LAK with a full core hole on r2SCAN geometries run on glassy In₂O₃, O atom (neighbours In at 2.00 Å (which has 5 O), In at 2.07 Å (5 O), In at 2.12 Å (5 O)), undefected host, quenched structure no. 5, broadening width 1 eV, energies corrected to reproduce the experimental peak in ZnO (remark: not checked against measurements; a learned potential made the glass) finished: peak absorption cross section at the oxygen K edge (1st peak out of 4) = 1.00 Mb, O K-edge absorption cross section at the 2nd of 4 peaks = 0.55 Mb, O K-edge absorption cross section at the 3rd of 4 peaks = 0.72 Mb, O K-edge NEXAFS peak height (absolute cross section, 4th of 4 peaks) = 0.38 Mb
LAK with a full core hole on r2SCAN geometries run on amorphous Ga-Zn oxide (Ga:Zn = 1:1), O atom (neighbours Ga at 1.85 Å (which has 4 O), Ga at 1.94 Å (4 O), Ga at 2.00 Å (5 O), Zn at 2.13 Å (4 O); 3.28 Å from the defect) at an O vacancy (charge +2; the missing O was bonded to 2 Ga and 1 Zn; nearest metals Ga at 2.7 Å, Ga at 3.2 Å, Ga at 3.3 Å, Zn at 3.4 Å and Ga at 3.5 Å), 1 eV broadening, energy scale calibrated to ZnO's measured peak (remark: not checked against measurements; a learned potential made the glass; includes a lasting rearrangement of the glass) finished: peak absorption cross section at the oxygen K edge (1st peak out of 3) = 1.52 Mb, O K-edge absorption cross section at the 2nd of 3 peaks = 0.70 Mb, O K-edge absorption cross section at the 3rd of 3 peaks = 0.68 Mb
LAK with a full core hole on r2SCAN geometries run on amorphous In-Ga-O with In:Ga = 1:5, O atom (neighbours Ga at 1.95 Å (which has 4 O), Ga at 1.98 Å (5 O), Ga at 2.01 Å (5 O), Ga at 2.27 Å (5 O); 3.87 Å from the defect) at an O vacancy (charge +2; the missing O was bonded to 1 In and 2 Ga; nearest metals Ga at 2.4 Å, Ga at 2.6 Å, In at 2.6 Å, In at 3.0 Å and Ga at 3.1 Å), 1 eV smearing, energy calibration from the experimental ZnO peak position (remark: not checked against measurements; a learned potential made the glass; includes a lasting rearrangement of the glass) finished: peak absorption cross section at the oxygen K edge (1st peak out of 3) = 1.39 Mb, O K-edge absorption cross section at the 2nd of 3 peaks = 0.66 Mb, O K-edge absorption cross section at the 3rd of 3 peaks = 0.42 Mb
r2SCAN with a full core hole run on amorphous In-Zn-O with In:Zn = 1:5, O atom (of a hydroxyl; neighbours Zn at 1.99 Å (which has 4 O), Zn at 2.04 Å (4 O), Zn at 2.10 Å (5 O); H at 0.966 Å; 0.97 Å from the defect) at interstitial H (charge +1; as a hydroxyl; nearest metals Zn at 2.3 Å, Zn at 2.4 Å, Zn at 2.4 Å, Zn at 2.5 Å and Zn at 2.9 Å), 1 eV smearing, energy calibration from the experimental ZnO peak position (remark: not checked against measurements; a learned potential made the glass; includes a lasting rearrangement of the glass) finished: peak absorption cross section at the oxygen K edge (1st peak out of 5) = 1.11 Mb, O K-edge absorption cross section at the 2nd of 5 peaks = 0.94 Mb, O K-edge absorption cross section at the 3rd of 5 peaks = 0.89 Mb, O K-edge NEXAFS peak height (absolute cross section, 4th of 5 peaks) = 0.62 Mb, O K-edge NEXAFS peak height (absolute cross section, 5th of 5 peaks) = 0.45 Mb
r2SCAN with half a core hole run on amorphous oxide with a metal composition of In:Ga:Zn = 1:2:1, O atom (of a hydroxyl; neighbours Ga at 1.89 Å (which has 5 O), Ga at 2.05 Å (5 O); H at 1.001 Å; 1.0 Å from the defect) at interstitial H (charge +1; as a hydroxyl; nearest metals Ga at 2.4 Å, Ga at 2.4 Å, Zn at 2.6 Å, Zn at 2.7 Å and In at 2.8 Å), 1 eV smearing, energy calibration from the experimental ZnO peak position (remark: not checked against measurements; a learned potential made the glass) finished: peak absorption cross section at the oxygen K edge (1st peak out of 2) = 0.85 Mb, O K-edge absorption cross section at the 2nd of 2 peaks = 1.71 Mb
LAK with a full core hole on r2SCAN geometries run on amorphous In-Ga-O with In:Ga = 1:2, O atom (of a hydroxyl; neighbours Ga at 1.91 Å (which has 5 O), Ga at 2.07 Å (5 O), In at 2.31 Å (6 O); H at 1.003 Å; 1.0 Å from the defect) at interstitial H (charge +1; as a hydroxyl; nearest metals Ga at 2.3 Å, Ga at 2.5 Å, Ga at 2.6 Å, In at 2.8 Å and In at 2.9 Å), 1 eV smearing, energy calibration from the experimental ZnO peak position (remark: not checked against measurements; a learned potential made the glass) finished: peak absorption cross section at the oxygen K edge (1st peak out of 2) = 1.49 Mb, O K-edge absorption cross section at the 2nd of 2 peaks = 1.18 Mb
r2SCAN with half a core hole run on amorphous oxide with a metal composition of In:Ga:Zn = 1:1:4, O atom (neighbours Ga at 1.84 Å (which has 4 O), Ga at 1.88 Å (5 O), Zn at 2.02 Å (5 O), Zn at 2.25 Å (5 O)), undefected host, quenched structure no. 6, broadening width 1 eV, energies corrected to reproduce the experimental peak in ZnO (remark: not checked against measurements; a learned potential made the glass) finished: peak absorption cross section at the oxygen K edge (1st peak out of 3) = 0.96 Mb, O K-edge absorption cross section at the 2nd of 3 peaks = 1.01 Mb, O K-edge absorption cross section at the 3rd of 3 peaks = 0.43 Mb
r2SCAN with a full core hole run on amorphous Ga-Zn-O with Ga:Zn = 2:1, O atom (of a hydroxyl; neighbours Ga at 1.90 Å (which has 4 O), Zn at 2.11 Å (5 O), Zn at 2.14 Å (5 O); H at 1.000 Å; 1.0 Å from the defect) at interstitial H (charge +1; as a hydroxyl; nearest metals Ga at 2.3 Å, Zn at 2.4 Å, Ga at 2.5 Å, Ga at 2.5 Å and Zn at 2.6 Å), 1 eV smearing, energy calibration from the experimental ZnO peak position (remark: not checked against measurements; a learned potential made the glass) finished: peak absorption cross section at the oxygen K edge (1st peak out of 2) = 1.08 Mb, O K-edge absorption cross section at the 2nd of 2 peaks = 1.70 Mb
r2SCAN with half a core hole run on amorphous In-Ga oxide (In:Ga = 3:1), O atom (neighbours In at 2.02 Å (which has 4 O), In at 2.10 Å (5 O), In at 2.12 Å (6 O); 3.16 Å from the defect) at an O vacancy (charge +2; the missing O was bonded to 2 In and 1 Ga; nearest metals Ga at 2.1 Å, In at 2.5 Å, In at 2.7 Å, In at 3.1 Å and In at 3.2 Å), 1 eV broadening, energy scale calibrated to ZnO's measured peak (remark: not checked against measurements; a learned potential made the glass) finished: peak absorption cross section at the oxygen K edge (1st peak out of 4) = 0.86 Mb, O K-edge absorption cross section at the 2nd of 4 peaks = 0.92 Mb, O K-edge absorption cross section at the 3rd of 4 peaks = 0.93 Mb, O K-edge NEXAFS peak height (absolute cross section, 4th of 4 peaks) = 0.47 Mb
LAK with a full core hole on r2SCAN geometries run on amorphous In-Ga-Zn oxide (In:Ga:Zn = 1:3:6), O atom (neighbours Ga at 1.86 Å (which has 4 O), Zn at 1.97 Å (5 O), Zn at 2.03 Å (4 O), Zn at 2.07 Å (4 O)), defect-free, quenched sample 6, 1 eV broadening, energy scale calibrated to ZnO's measured peak (remark: not checked against measurements; a learned potential made the glass) finished: O K-edge peak absorption cross section (single peak) = 1.22 Mb
LAK with a full core hole on r2SCAN geometries run on amorphous In-Ga-O with In:Ga = 2:1, O atom (neighbours Ga at 1.90 Å (which has 5 O), Ga at 1.99 Å (4 O), In at 2.13 Å (6 O), In at 2.43 Å (6 O); 2.79 Å from the defect) at an O vacancy (charge +2; the missing O was bonded to 1 In and 2 Ga; nearest metals Ga at 2.3 Å, Ga at 2.4 Å, In at 2.4 Å, Ga at 3.1 Å and Ga at 3.1 Å), 1 eV smearing, energy calibration from the experimental ZnO peak position (remark: not checked against measurements; a learned potential made the glass; the structure isn't a minimum in HSE06; includes a lasting rearrangement of the glass) finished: peak absorption cross section at the oxygen K edge (1st peak out of 4) = 0.71 Mb, O K-edge absorption cross section at the 2nd of 4 peaks = 0.81 Mb, O K-edge absorption cross section at the 3rd of 4 peaks = 0.83 Mb, O K-edge NEXAFS peak height (absolute cross section, 4th of 4 peaks) = 0.41 Mb
r2SCAN with a full core hole run on amorphous Ga2O3, O atom (neighbours Ga at 1.86 Å (which has 4 O), Ga at 1.87 Å (4 O), Ga at 1.90 Å (4 O)), defect-free, quenched sample 7, 1 eV broadening, energy scale calibrated to ZnO's measured peak (remark: not checked against measurements; a learned potential made the glass) finished: peak absorption cross section at the oxygen K edge (1st peak out of 3) = 1.19 Mb, O K-edge absorption cross section at the 2nd of 3 peaks = 1.17 Mb, O K-edge absorption cross section at the 3rd of 3 peaks = 0.37 Mb
LAK with a full core hole on r2SCAN geometries run on amorphous In-Zn-O with In:Zn = 2:1, O atom (neighbours Zn at 1.98 Å (which has 4 O), In at 2.11 Å (5 O), In at 2.16 Å (5 O), In at 2.22 Å (5 O)), undefected host, quenched structure no. 4, broadening width 1 eV, energies corrected to reproduce the experimental peak in ZnO (remark: not checked against measurements; a learned potential made the glass) finished: peak absorption cross section at the oxygen K edge (1st peak out of 2) = 1.34 Mb, O K-edge absorption cross section at the 2nd of 2 peaks = 0.75 Mb
LAK with a full core hole on r2SCAN geometries run on amorphous oxide with a metal composition of In:Ga:Zn = 3:2:1, O atom (neighbours Zn at 2.08 Å (which has 4 O), In at 2.15 Å (6 O), In at 2.18 Å (6 O), In at 2.23 Å (6 O); 2.7 Å from the defect) at an O vacancy (charge +2; the missing O was bonded to 1 Ga and 3 Zn; nearest metals Zn at 2.4 Å, Zn at 2.5 Å, Zn at 2.6 Å, Ga at 2.7 Å and In at 3.1 Å), 1 eV smearing, energy calibration from the experimental ZnO peak position (remark: not checked against measurements; a learned potential made the glass) finished: peak absorption cross section at the oxygen K edge (1st peak out of 3) = 1.12 Mb, O K-edge absorption cross section at the 2nd of 3 peaks = 0.65 Mb, O K-edge absorption cross section at the 3rd of 3 peaks = 0.64 Mb
LAK with a full core hole on r2SCAN geometries run on amorphous In-Zn-O with In:Zn = 1:2, O atom (neighbours Zn at 2.00 Å (which has 4 O), In at 2.12 Å (5 O), In at 2.17 Å (5 O), In at 2.42 Å (6 O); 2.68 Å from the defect) at an O vacancy (charge +2; the missing O was bonded to 2 In and 2 Zn; nearest metals Zn at 2.2 Å, Zn at 2.7 Å, In at 2.8 Å, In at 3.0 Å and Zn at 3.1 Å), 1 eV smearing, energy calibration from the experimental ZnO peak position (remark: not checked against measurements; a learned potential made the glass) finished: peak absorption cross section at the oxygen K edge (1st peak out of 3) = 0.86 Mb, O K-edge absorption cross section at the 2nd of 3 peaks = 0.64 Mb, O K-edge absorption cross section at the 3rd of 3 peaks = 0.69 Mb
r2SCAN with a full core hole run on low-density amorphous InGaZnO₄ (5.24 g/cm³), O atom (neighbours Ga at 1.84 Å (which has 4 O), Ga at 1.97 Å (5 O), Zn at 2.03 Å (5 O), In at 2.64 Å (5 O); 2.25 Å from the defect) at an O vacancy (charge +2; the missing O was bonded to 1 In and 2 Ga; nearest metals Ga at 2.0 Å, In at 2.6 Å, Zn at 2.8 Å, Ga at 2.8 Å and Ga at 3.2 Å), 1 eV smearing, energy calibration from the experimental ZnO peak position (remark: not checked against measurements; a learned potential made the glass; includes a lasting rearrangement of the glass) finished: peak absorption cross section at the oxygen K edge (1st peak out of 2) = 1.19 Mb, O K-edge absorption cross section at the 2nd of 2 peaks = 0.81 Mb